monoclinic Hg<sub>2</sub>ZnTe<sub>3</sub> (101) surface (space group Cc) by r2SCAN+rVV10 → E<sub>surf</sub> 0.31 J/m^2
Co2CrAl (space group Fm-3m) by r²SCAN → spin polarization of the current (negative for minority spin) 100 %, ω<sub>p</sub>,min over all directions 2.87 eV, ħω_p (largest principal component) 2.87 eV, resistivity scaling figure of merit ρ<sub>0</sub> × λ 16.8 10⁻¹⁶ Ω m², ρλ along the best axis 16.8 10⁻¹⁶ Ω m², ρ<sub>0λ</sub> along the worst transport axis 16.8 10⁻¹⁶ Ω m²
rhombohedral Hf<sub>4</sub>AuC<sub>2</sub>N (01-15) surface (space group R-3m) by PBEsol → E<sub>vac</sub> − E<sub>F</sub> 3.49 eV
BaZnAsF (space group P4/nmm) by r²SCAN → volumetric mass density 5.75 g cm⁻³, decomposition energy ΔE<sub>d</sub> (compound minus competing phases) -25 meV/atom, E<sub>coh</sub> per atom 3.93 eV atom⁻¹
tetragonal RbReO<sub>4</sub> (space group I4<sub>1</sub>/a) by TASK → calculated direct–fundamental bandgap difference (TASK) 0.00 eV
tetragonal K<sub>3</sub>Cr(O<sub>2</sub>)<sub>4</sub> (space group I-42m) by r2SCAN+U (remark: the magnetic order is undecided) → highest magnetic moment on any atom 1.12 μ_B, saturation magnetic polarisation J<sub>s</sub> 0.07 T, energy of the lowest non-ferromagnetic order relative to the ferromagnetic state 0.0 meV per magnetic atom
Ga2GeTe (space group I-42d), neutral Ga vacancy, Ga-rich by r2SCAN+rVV10 → ΔE<sub>f</sub> 2.14 eV
tetragonal Ag<sub>6</sub>SiO<sub>4</sub>(SO<sub>4</sub>) (space group I4<sub>1</sub>/amd) by HSE06 → calculated minimum vertical gap between the valence and conduction bands 0.91 eV, calculated E<sub>g</sub>^SOC 0.90 eV
monoclinic Nd<sub>2</sub>MnGaO<sub>6</sub> (010) surface (space group P2<sub>1</sub>/c) by r²SCAN → E<sub>surf</sub> 1.14 J/m^2
cubic LaPd<sub>3</sub>Te<sub>4</sub> (space group Pm-3n) by r²SCAN → magnetic moment per atom 0.00 μB per atom
cubic Sc<sub>31</sub>TiAg<sub>32</sub> (space group Im-3m) by r²SCAN → E<sub>form</sub> -0.25 eV atom⁻¹
tetragonal MgMn<sub>2</sub>O<sub>4</sub> (space group I4<sub>1</sub>/amd) by r2SCAN+U → magnetic moment per atom 0.00 μB per atom [measured: MgMn2O4 (phase not stated): saturation moment per atom 0.029 μB (4.2 K, approximate)]
tetragonal Hg<sub>2</sub>Cd (space group I4/mmm) by r2SCAN+rVV10 → atomic volume 22.8 Å^3/atom
NiRh3Cd2 (space group R-3m) by r²SCAN → E<sub>form</sub> 0.01 eV atom⁻¹
LiCu4Au3 (space group P4/mmm) by r²SCAN → volumetric mass density 12.66 g cm⁻³, E<sub>coh</sub> per atom 3.53 eV atom⁻¹, Fermi-level density of states 0.259 per eV per atom
orthorhombic Hf<sub>24</sub>AlGe<sub>15</sub> (space group Imm2) by r²SCAN → magnetic moment per atom 0.00 μB per atom
cubic Pd<sub>2</sub>AuBi (space group Fm-3m) by r²SCAN → G 22 GPa, Young's modulus 63 GPa
MgHfN2 (space group R-3m) by r²SCAN → bulk modulus B<sub>0</sub> 197 GPa
dolomite-type Mg<sub>0.5</sub>Cd<sub>0.5</sub>CO<sub>3</sub> (space group R-3) by HSE06 → calculated minimum vertical gap between the valence and conduction bands 6.59 eV, calculated E<sub>g</sub>^SOC 5.78 eV
monoclinic BaHf<sub>4</sub>N<sub>6</sub> (space group P2<sub>1</sub>/m), neutral V<sub>N</sub>, N-rich by r²SCAN → ΔE<sub>f</sub> 4.11 eV
orthorhombic Y<sub>3</sub>GaO<sub>6</sub> (space group Cmc2<sub>1</sub>), face: (1 1 0), atoms: as cut by a search for surface states (r2SCAN) → calculated energy range of the band gap covered by surface states 1.54 eV, calculated extent of occupied surface states into the band gap 0.48 eV, calculated extent of unoccupied surface states into the band gap 1.06 eV
rhombohedral BaCa<sub>6</sub>O(PO<sub>4</sub>)<sub>4</sub> (11-20) surface (space group R-3m) by r²SCAN → E<sub>surf</sub> 0.87 J/m^2
orthorhombic ZrRhP (space group Pnma) by r²SCAN → E<sub>form</sub> -1.39 eV atom⁻¹
monoclinic HfZr<sub>2</sub>C<sub>2</sub> (space group C2/c) by r²SCAN → surface energy of the most stable facet and termination in the C-rich limit 1.82 J/m^2, electron work function for the energetically most favorable surface orientation and termination in the carbon-rich limit 3.23 eV